Computed values

monoclinic zirconium dioxide, Al replacing Zr adjacent to Y replacing Zr (Al$_\text{Zr}$–Y$_\text{Zr}$), charge -1, spin 1/2, about C1 symmetry, nucleus: Y with 7 O at 2.16 to 2.57 Å, part of the defect, 2.57 Å from the atom with the most spin by DFT-HSE06 (remark: this charge is never the stable one; the isotropic part lacks core polarization) -> isotropic hyperfine constant a of yttrium-89 -7.95 MHz, anisotropic ⁸⁹Y hyperfine parameter b (A∥ = a + 2b) -1.84 MHz
SiH$_{2}$I$_{2}$ + SiCl(CH$_{3}$)$_{3}$ → SiHClI$_{2}$ + SiH(CH$_{3}$)$_{3}$ ligand-exchange transition state in the gas phase, singlet-state reaction by ωB97X-D3(BJ) -> r(Si–H) for the bond being broken 1.53 angstrom, Mayer bond order of the breaking Si–H bond 0.60, r(Si–Cl) for the bond being broken 2.58 angstrom, Mayer bond order of the breaking Si–Cl bond 0.40, distance between the Si and Cl atoms of the bond being made 2.34 angstrom, Mayer bond order of the developing silicon–chlorine bond 0.69
antipolar orthorhombic (Pbca) Hf0.5Zr0.5O2 with Tm on 12.5% of the cation sites and compensating vacancies on 3.12% of the O sites, stress-free, one quasi-random Hf14Zr14Tm4O62 cell by HSE06 on r2SCAN+rVV10 geometries (remark: not checked against measurements; 4f levels left out) -> theoretical electronic band gap (counting any defect levels) 5.33 eV
amorphous In-Zn oxide (In:Zn = 1:5), Zn atom (with a share of the trapped electrons; neighbours O at 1.96, 1.96 and 2.13 Å; nearest metal In at 2.61 Å; 4.0 Å from the defect) at interstitial H (charge -1; as a hydroxyl; nearest metals Zn at 2.3 Å, Zn at 2.3 Å, Zn at 2.5 Å, Zn at 2.5 Å and In at 2.6 Å) by HSE06 on r2SCAN geometries (remark: such values missed their lab check; a learned potential made the glass; it may ionize in a larger cell; metals trap two of the electrons, and in HSE06 such forms are almost never as stable as charge +1) -> ⁶⁷Zn NQCC (C_Q) 18.2 MHz, η (EFG) 0.62
(10$\bar{1}$0)-oriented AlN whose outermost Al atoms each carry one OH and whose outermost N atoms each carry one H, Si atom (in Cl5Si2; bonded to 3 Cl and Si) of the adsorbed product of the step O-H* + Si2Cl6 → O-Si(SiCl3)Cl2* + HCl (SiCl3 = trichlorosilyl), adsorbed at an areal density of 1.08/nm² by HSE06 ΔSCF on r2SCAN+rVV10 geometries (remark: not checked against measurements; the surface is metastable, as it has a lower form; the product may have lower forms) -> chemical shift ΔE$_{b}$ of the silicon 2p3/2 binding energy relative to silicon bonded to 3 chlorine atoms and to silicon in Si$_{2}$Cl$_{6}$ vapour -1.39 eV
InGaZnO4 [P2/m], W on Ga's site, Ga and Zn ordered in rows, charge +2, spin 1/2, about Cs symmetry, nucleus: Ga with 5 O at 1.85 to 2.14 Å, 3.4 Å from the atom with the most spin, mean of 2 alike by PBEsol on HSE06 geometries (remark: sensitive to the k-mesh; the isotropic part lacks core polarization) -> ⁶⁹Ga isotropic hyperfine coupling 67.1 MHz, b(⁶⁹Ga) (axial hf term, A∥ = a + 2b) 0.94 MHz
initially clean NbN(100) with 5.2 nm⁻² N exchanged for O, reaction N(surface) + 1/2 O2(g) → O(surface) + 1/2 N2(g), 0.78 nm² surface cell by rev-vdW-DF2//r2SCAN+rVV10 (remark: not checked against measurements; the slab may be too thin) -> average ΔE of reaction over the coverage range from zero to the present coverage -1.80 eV
Al atom inserted into amorphous HfSiO$_{4}$, +3 charge state, average over supercells by DD-PBE0 on r2SCAN geometries (remark: not checked against measurements; a learned potential made the glass; a lower path may be missing) -> barrier for 10 Å migration out of its deepest site 3.02 eV
amorphous indium-zinc oxide (1:2 In:Zn), Zn atom (bonded to 4 O; 2.73 Å from the defect) at an O vacancy (charge +2; the missing O was bonded to 2 In and 2 Zn; nearest metals In at 2.4 Å, Zn at 2.5 Å, Zn at 2.7 Å, In at 2.8 Å and Zn at 2.9 Å) by HSE06 on r2SCAN geometries (remark: such values missed their lab check; a learned potential made the glass; includes a lasting rearrangement of the glass) -> ⁶⁷Zn NQCC (C_Q) 25.3 MHz
reaction Rh(hfac)(CO)2* → Rh(hfac)(CO)* + CO* on Rh(111) precovered with 0.6 hfac per nm², 1.57 nm² cell, hfac: hexafluoroacetylacetonate by harmonic transition-state theory on RPBE//rev-vdW-DF2 (remark: may be too fast, as any rise to the separated fragments isn't counted) -> base-10 logarithm of the forward reaction rate constant in s⁻¹ at 200 °C 12.7, base-10 logarithm of the forward reaction rate constant in s⁻¹ at 300 °C 12.9, base-10 logarithm of the forward reaction rate constant in s⁻¹ at 400 °C 13.0, log10 of the reactive sticking coefficient at 300 °C, neglecting site blocking by the layer -7.4
alpha-Al2O3 [R-3c], Li on Al's site, net spin 1 μB at charge +1 and 0 μB at charge 0 by DFT-r2SCAN (remark: the spin is unsure; this method missed its lab check) -> donor level (1+/0) above E$_{v}$ 0.19 eV, donor level (1+/0) below E$_{c}$ 6.96 eV
wurtzite gallium nitride [No. 186], Ta interstitial (Ta$_\text{i}$), total magnetization (μB): 0 for q = +3, 1 for q = +2 by DD-r2SCAN (remark: the same atoms are lower as another defect; such barriers missed their lab check, and real ones can be far lower) -> ΔE$_{b}$ for e⁻ capture (Marcus), initial charge state +3 0.15 eV
IrAl [Pm-3m], Si migration by the vacancy mechanism, on Al's site, paired with a vacancy of Al by RPBE on r2SCAN geometries (remark: the same calculation in r2SCAN missed its lab check; an upper bound) -> activation energy of diffusion at a fixed vacancy concentration 1.98 eV
MoF$_{5}$* + H* → MoF$_{4}$* + HF* on Si-terminated Mo$_{3}$Si(110) with a H precoverage of 14.8 per nm², surface cell area 1.35 nm² by r2SCAN+rVV10//rev-vdW-DF2 (remark: the same calculation in rev-vdW-DF2 missed its lab check on clean surfaces' barriers; the layer rearranges into a higher form than its reference, and a lower one may exist; only an estimate, as no saddle converged) -> ΔΔE_TS (covered − clean, each vs. gas phase) 0.65 eV
amorphous SiO2 with 1.4 free OH per nm², one impact of a neutral 50 eV Ar atom, incident at 75° from the normal, on a line that passes 1.09 Å from O 0.7 Å below the top and 0.87 Å from Si 1.7 Å below the top, slab at 0 K, depths below the host's highest atom, negative above it by r2SCAN molecular dynamics (remark: the total energy wasn't well conserved; one trajectory, not a mean; a learned potential made the glass) -> increase in potential energy at t = 25.9 fs -0.01 eV, increase in potential energy at t = 30.1 fs 0.06 eV, increase in potential energy at t = 55.2 fs -0.03 eV, increase in potential energy at t = 80.3 fs -0.06 eV, increase in potential energy at t = 102.3 fs 18.95 eV, increase in potential energy at t = 139 fs 14.82 eV
Mn_Ni substitution at the CSL Σ7 (321)[$\bar{1}$11] symmetric tilt boundary in NiAl (CsCl structure), Ni substitutional site, 0.5 Å off the boundary plane, 1 solute/0.92 nm² by DFT-r2SCAN (remark: not checked against measurements) -> segregation energy relative to a substitutional site in bulk NiAl (negative = favorable segregation) -0.34 eV
zinc blende GaN co-doped with 16.7% Be and 16.7% Si on the cation sites, 0 GPa, Ga$_{32}$Be$_{8}$Si$_{8}$N$_{48}$ quasirandom supercell, single configuration by DFT-PBEsol (remark: not checked against measurements) -> cell parameter a 4.357 angstrom
zinc-blende boron nitride, Mg replacing B adjacent to Mg replacing B (Mg$_\text{B}$–Mg$_\text{B}$), charge -1, spin 1/2, about C2v symmetry, nucleus: B with 4 N at 1.46 to 1.60 Å, 1.46 Å from the atom with the most spin, mean of 2 alike by PBEsol on HSE06 geometries (remark: the sign means little, as η is near 1) -> ¹¹B nuclear quadrupole coupling eQV_zz/h -0.65 MHz
β-Si3N4(0001) with 6.0 NH2 and 6.0 NH per nm², reaction N-Zr(NMe2)3* + NH3 + NH3 → N-Zr(NH2)(NMe2)2* + HNMe2 + NH3 (co-reactant's ligand exchange; following N-H* + Zr(NMe2)4 → N-Zr(NMe2)3* + HNMe2; the grafted Zr is bonded to one NH and one NH2 of the surface), 1.50 nm² cell by r2SCAN+rVV10 -> highest occupied orbital energy E$_{HOMO}$ of the reacted slab (vacuum level at zero, any gaseous product desorbed) -4.31 eV, slab LUMO energy relative to vacuum after the reaction step (any gaseous product removed) -0.72 eV, μ$_{after}$ − μ$_{before}$ for the surface in this step (per cell, outward component, without any gaseous product) 0.46 e Å
bixbyite indium(III) oxide [No. 206], Os replacing In (Os$_\text{In}$), In site with O coordination number 6 and average bond distance 2.18 Å, supercell moment 2 μB for charge +3, 3 μB for charge +2, metastable atomic arrangement for charge +3 by DFT-r2SCAN (remark: one charge would lose its carrier to a band) -> ΔQ in the one-dimensional configuration coordinate diagram (+3/+2) 1.59 amu^½ Å, maximum atomic displacement between charge states +3 and +2 0.11 angstrom
CH$_{3}$OH* → CH$_{3}$* + OH* on Ir(100) by rev-vdW-DF2 -> stretched C-O bond length in the TS geometry (bond breaking) 2.18 angstrom, abs(ν$_{imag}$) at the TS, rigid slab 464 1/cm, total net Bader charge of the adsorbed species in the TS geometry -0.16 e, E$_{ZPE}$(TS) − E$_{ZPE}$(IS) -0.15 eV
amorphous HfO$_{2}$ with an areal OH density of 6.7 groups/nm², reaction O-AlMe2* + H2O → O-AlMe(OH)* + CH4 (co-reactant's ligand exchange; following O-H* + AlMe3 → O-AlMe2* + CH4; the grafted Al is bonded to one O and one OH of the surface), 1.19 nm² surface cell by RPBE//r2SCAN+rVV10 (remark: not checked against measurements; one patch of a glass that a learned potential made) -> adsorption energy prior to reaction, negative for binding 0.05 eV, E$_{rxn}$ at the most stable site found (separated products vs. separated reactants) -1.42 eV
amorphous indium-zinc oxide (2:1 In:Zn), Zn atom (bonded to 4 O; 3.72 Å from the defect) at interstitial H (charge -1; as H on metal; nearest metals Zn at 1.6 Å, Zn at 2.4 Å, In at 2.7 Å, In at 3.3 Å and In at 3.4 Å) by LAK on r2SCAN geometries (remark: such values missed their lab check; a learned potential made the glass; usually not the lowest form at this charge) -> ⁶⁷Zn NQCC (C_Q) -18.5 MHz
amorphous In-Ga oxide (In:Ga = 1:5), Ga atom (neighbours O at 1.84, 1.92 and 2.02 Å; H at 1.58 Å; nearest metal Ga at 2.89 Å; 1.58 Å from the defect) at an O vacancy holding one H (charge -1; as H on metal; the missing O was bonded to 3 Ga; nearest metals Ga at 2.0 Å, Ga at 2.2 Å, Ga at 2.2 Å, Ga at 3.4 Å and In at 3.5 Å) by HSE06 on r2SCAN geometries (remark: such values missed their lab check; a learned potential made the glass; it may ionize in a larger cell; metals trap two of the electrons, and in HSE06 such forms are almost never as stable as charge +1) -> C_Q(⁷¹Ga) 25.7 MHz, η (EFG) 0.42
wurtzite ZnO [P63mc], Cu on Zn's site next to N on O's site, charge -1, spin 1/2, about C3v symmetry, nucleus: Zn with 4 O at 1.95 to 1.99 Å, 3.22 Å from the atom with the most spin, mean of 6 alike by DD-PBE0 on HSE06 geometries (remark: the isotropic part lacks core polarization) -> isotropic part of the zinc-67 hyperfine coupling -0.93 MHz, ⁶⁷Zn anisotropic hyperfine constant b (A∥ = a + 2b) 0.09 MHz
C$_{2}$H$_{4}$ adsorbed on the clean Ti(0001) surface, non-dissociative adsorption, θ = 0.84 nm⁻² by vdW-DF2 (remark: the same calculation in r2SCAN+rVV10 missed its lab check; at best metastable, as a reacted form is lower in r2SCAN+rVV10) -> adsorption energy (negative if bound) -1.49 eV
ZnF$_{2}$(110) slab, top Zn atom (originally bonded to 5 F) carrying 1 OiPr (the surface has 1 F fewer), 1.65 nm² surface cell by r2SCAN+rVV10 -> QTAIM charge of the Zn atom 1.47 e, Q$_{Bader}$(ligands, total) -0.54 e, outward relaxation of the Zn atom 0.02 angstrom, shortest bond length between the Zn atom and the surface 1.97 angstrom, number of remaining Zn–surface bonds 4
β-Ga2O3 [C2/m], C on O's site next to Ca on Ga's site, charge 0, spin 1/2, on the O site with 3 Ga at a mean 1.91 Å and the Ga site with 6 O at a mean 2.00 Å, about C1 symmetry, nucleus: O with 3 Ga at 1.83 to 1.99 Å, 2.71 Å from the atom with the most spin by DFT-HSE06 -> p-orbital spin population in the atom's PAW sphere 0.021 electrons
amorphous 1:4:1 indium-gallium-zinc oxide, O atom (bonded to 2 Ga and 1 Zn; 2.98 Å from the defect) (the higher in coupling of 2 such) at an O vacancy holding one H (charge +1; as H on metal; the missing O was bonded to 2 Ga and 1 Zn; nearest metals Ga at 1.9 Å, Ga at 1.9 Å, Zn at 2.3 Å, Zn at 3.6 Å and Zn at 3.7 Å) by DFT-r2SCAN (remark: such values missed their lab check; a learned potential made the glass) -> oxygen-17 quadrupolar coupling C_Q 6.17 MHz, η (EFG) 0.72
cubic yttria [No. 206], Fe replacing Y (Fe$_\text{Y}$), charge +1, spin 2, on the Y site with 6 O at a mean 2.28 Å, about Ci symmetry, nucleus: Y with 6 O at 2.23 to 2.43 Å, 3.47 Å from the atom with the most spin, mean of 2 alike by DFT-HSE06 -> net unpaired spin inside the atomic Voronoi polyhedron 0.002 electrons, site-projected net spin of s character (PAW sphere) 0.001 electrons, p-orbital spin population in the atom's PAW sphere 0.002 electrons, N$_{d}$↑ − N$_{d}$↓ in the atom's PAW sphere 0.001 electrons
aqueous cleavage of the Hf-O bond of Hf(OH)3-OZr(OH)3 (a cluster model of doped or mixed HfO2) by acid hydrolysis with H3O⁺, reactants plus 3 explicit H2O, etchant conc. 1 M, hydrolysis route by LC-ωPBE-D3(BJ)/SMD//B3LYP-D4 (remark: this method missed its lab check; includes the metal's uptake of water; the metal may hold too few waters; forms with a further bridge, which can be much lower, were left out) -> complexation free energy at 25 °C (reactant complex minus separated reactants) -123.9 kJ/mol, Gibbs energy of the activated complex for hafnium–oxygen bond rupture minus that of the isolated reactants at 25 °C -58.4 kJ/mol
transfer of the Cp ring from adsorbed Al(CH$_{3}$CH(CH$_{2}$)CH$_{3}$)2(Cp) to the Al-terminated Ni$_{2}$Al$_{3}$(10$\bar{1}$1) surface, leaving Al(CH$_{3}$CH(CH$_{2}$)CH$_{3}$)2* by harmonic transition-state theory on RPBE//rev-vdW-DF2 -> log10(k$_{rev}$/s⁻¹) at 300 °C, per site at unit coverages 5.0, reactive sticking coefficient at 300 °C (log10) -6.7